We ran r²SCAN on K3RbF8 (space group Immm) and found that its formation energy is -1.82 eV/atom.